First-principles data

NiCa [R3̄m, no. 166] by r2SCAN+rVV10 → Ca 3d partial density of states at the Fermi level per eV per Ca atom 0.38, Ni 3d partial density of states at the Fermi level per eV per Ni atom 0.61
GaMnF₅ [Immm, no. 71] by r2SCAN+U → magnetic moment per atom 0.0 μB per atom
Au₂O₆S [Pc, no. 7] by DFT (r2SCAN) → average Bader charge of Au 1.28 e, average Bader charge of S 4.06 e, average Bader charge of O -1.10 e
RhNiTa₂ [P4mm, no. 99] by DFT (r2SCAN) → minimum tantalum–nickel bond distance d_min 2.55 angstrom, minimum tantalum–rhodium bond distance d_min 2.65 angstrom